DD-PBE0 on HSE06 geometries gives the O vacancy (V_O) in rutile O2Ti (P4_2/mnm) (charge 0, spin 1, about C1 symmetry, nucleus: O with 3 Ti at 1.87 to 2.00 Å, 4.04 Å from the atom with the most spin) a Fermi contact hyperfine coupling a_iso of ¹⁷O of 3.21 MHz, an anisotropic part b of the ¹⁷O hyperfine interaction (A∥ = a_iso + 2b) of -1.56 MHz and a N↑ − N↓ in the atom's Voronoi cell of 0.013 electrons.
HSE06 gives F on O's site next to a vacancy of Al in α-Al2O3 (R-3c) (charge -1, spin 1/2, about C1 symmetry, nucleus: O with 4 Al at 1.86 to 2.08 Å, 2.3 Å from the atom with the most spin) a Fermi contact hyperfine coupling a_iso of ¹⁷O of -31.8 MHz, an anisotropic part b of the ¹⁷O hyperfine interaction (A∥ = a_iso + 2b) of -21.8 MHz, a nuclear quadrupole coupling constant of ¹⁷O of 3.29 MHz, an asymmetry of the EFG tensor of 0.64, a N↑ − N↓ in the atom's Voronoi cell of 0.124 electrons and a l = 0 projected spin population in the atom's PAW sphere of 0.005 electrons.
PBEsol on HSE06 geometries predicts that an oxygen divacancy (V_O–V_O) in zircon-type HfO4Si (charge -1, spin 1/2, about C1 symmetry, nucleus: O with 1 Si at 1.70 Å and 2 Hf at 2.09 to 2.22 Å, 4.15 Å from the atom with the most spin) (remark: this charge is never the stable one) has a Fermi contact hyperfine coupling a_iso of ¹⁷O of -17.6 MHz, an anisotropic part b of the ¹⁷O hyperfine interaction (A∥ = a_iso + 2b) of -1.31 MHz, a nuclear quadrupole coupling constant of ¹⁷O of -2.79 MHz and a N↑ − N↓ in the atom's Voronoi cell of 0.012 electrons.
HSE06 gives a complex of a N-for-O substitution and a N-for-O substitution (N_O–N_O) in β-Ga2O3 (charge -1, spin 1/2, on the O site with 3 Ga at a mean 1.87 Å and the O site with 3 Ga at a mean 1.87 Å, about C2h symmetry, nucleus: O with 3 Ga at 1.83 to 1.97 Å, 2.95 Å from the atom with the most spin, mean of 4 alike) (remark: this charge is never the stable one) a Fermi contact hyperfine coupling a_iso of ¹⁷O of -1.04 MHz, an anisotropic part b of the ¹⁷O hyperfine interaction (A∥ = a_iso + 2b) of -1.01 MHz, a nuclear quadrupole coupling constant of ¹⁷O of 5.08 MHz, an asymmetry of the EFG tensor of 0.46, a N↑ − N↓ in the atom's Voronoi cell of 0.004 electrons and a l = 1 component of the spin population in the atom's PAW sphere of 0.004 electrons.
PBEsol on HSE06 geometries predicts that a complex of the Hf vacancy and a Si-for-Hf substitution (V_Hf–Si_Hf) in monoclinic HfO2 (P2_1/c) (charge -3, spin 1/2, about C1 symmetry, nucleus: O with 4 Hf at 2.13 to 2.24 Å, 2.75 Å from the atom with the most spin) has a Fermi contact hyperfine coupling a_iso of ¹⁷O of -1.93 MHz, an anisotropic part b of the ¹⁷O hyperfine interaction (A∥ = a_iso + 2b) of -3.65 MHz, a nuclear quadrupole coupling constant of ¹⁷O of -0.56 MHz and a N↑ − N↓ in the atom's Voronoi cell of 0.021 electrons.
PBEsol on HSE06 geometries predicts that Ge on Si's site next to N on O's site in alpha-quartz SiO2 (P3221) (charge +1, spin 1, about C1 symmetry, nucleus: O with 2 Si at 1.58 to 1.63 Å, 2.65 Å from the atom with the most spin) has a Fermi contact hyperfine coupling a_iso of ¹⁷O of -3.39 MHz, an anisotropic part b of the ¹⁷O hyperfine interaction (A∥ = a_iso + 2b) of -3.98 MHz, a nuclear quadrupole coupling constant of ¹⁷O of -4.51 MHz and a N↑ − N↓ in the atom's Voronoi cell of 0.050 electrons.
DD-PBE0 on HSE06 geometries predicts that C on O's site in monoclinic ZrO2 (P21/c) (charge +1, spin 1/2, on the O site with 3 Zr at a mean 2.09 Å, about C1 symmetry, nucleus: O with 4 Zr at 2.16 to 2.29 Å, 2.65 Å from the atom with the most spin) (remark: this charge is never the stable one) has a Fermi contact hyperfine coupling a_iso of ¹⁷O of -9.66 MHz, an anisotropic part b of the ¹⁷O hyperfine interaction (A∥ = a_iso + 2b) of -4.45 MHz, a nuclear quadrupole coupling constant of ¹⁷O of -1.00 MHz and a N↑ − N↓ in the atom's Voronoi cell of 0.027 electrons.
r2SCAN on HSE06 geometries predicts that a complex of interstitial O and the Si vacancy (O_i–V_Si) in beta-N4Si3 (P6_3/m) (charge -3, spin 1/2, about Cs symmetry, nucleus: O with 1 N at 1.33 Å, part of the defect and with the most spin) (remark: in a test radical the isotropic part was over 25% off the all-electron value) has a Fermi contact hyperfine coupling a_iso of ¹⁷O of -84.1 MHz and an anisotropic part b of the ¹⁷O hyperfine interaction (A∥ = a_iso + 2b) of -98.0 MHz.
r2SCAN on HSE06 geometries predicts that the O vacancy (V_O) in sinoite (N2OSi2) (charge +1, spin 1/2, about Cs symmetry, nucleus: O with 2 Si at 1.62 to 1.63 Å, 3.68 Å from the atom with the most spin, mean of 2 alike) (remark: this charge is never the stable one; in a test radical the isotropic part was over 25% off the all-electron value) has a Fermi contact hyperfine coupling a_iso of ¹⁷O of -3.48 MHz and an anisotropic part b of the ¹⁷O hyperfine interaction (A∥ = a_iso + 2b) of -0.46 MHz.
DD-PBE0 on HSE06 geometries predicts that a Zn-on-In antisite (Zn_In) in GaInO4Zn (P2/m) (Ga and Zn ordered in rows, charge 0, spin 1/2, on the In site with 6 O at a mean 2.19 Å, about C2h symmetry, nucleus: O with 1 Ga at 1.90 Å and 2 In at 2.16 Å, 2.82 Å from the atom with the most spin, mean of 2 alike) has a Fermi contact hyperfine coupling a_iso of ¹⁷O of 5.77 MHz, an anisotropic part b of the ¹⁷O hyperfine interaction (A∥ = a_iso + 2b) of 0.24 MHz, a nuclear quadrupole coupling constant of ¹⁷O of -2.40 MHz and a N↑ − N↓ in the atom's Voronoi cell of -0.005 electrons.
PBEsol on HSE06 geometries predicts that a complex of the O vacancy and a N-for-O substitution (V_O–N_O) in ordered Hf0.5Zr0.5O2 (Pc) (polar orthorhombic phase, Hf and Zr in alternate (001) planes, charge 0, spin 1/2, on the O site with 1 Hf and 2 Zr at a mean 2.11 Å and the O site with 2 Hf and 2 Zr at a mean 2.19 Å, about C1 symmetry, nucleus: O with 2 Zr at 2.06 to 2.13 Å and 1 Hf at 2.14 Å, 2.13 Å from the atom with the most spin) has a Fermi contact hyperfine coupling a_iso of ¹⁷O of -6.37 MHz, an anisotropic part b of the ¹⁷O hyperfine interaction (A∥ = a_iso + 2b) of -2.74 MHz, a nuclear quadrupole coupling constant of ¹⁷O of 0.82 MHz and a N↑ − N↓ in the atom's Voronoi cell of 0.043 electrons.
PBEsol on HSE06 geometries predicts that C on La's site in hexagonal La2O3 (P-3m1) (charge +3, spin 1, about C1 symmetry, nucleus: O with 1 C at 1.28 Å and 3 La at 2.67 to 3.18 Å, 3.13 Å from the atom with the most spin) (remark: a lower, rearranged state exists; not fully relaxed) has a Fermi contact hyperfine coupling a_iso of ¹⁷O of -6.38 MHz, an anisotropic part b of the ¹⁷O hyperfine interaction (A∥ = a_iso + 2b) of -6.78 MHz and a N↑ − N↓ in the atom's Voronoi cell of 0.094 electrons.